DFT results

formula; symmetry; system; method; ⟨d(P–C)⟩ over 3 C neighbors of the defect P [Å]; net integrated spin magnetization [Bohr magnetons]
4H-SiC; P63mc; Be–P defect pair (BeSi–PSi), 4H polytype, charge state -1, point group Cs; r2SCAN meta-GGA; 1.809; 0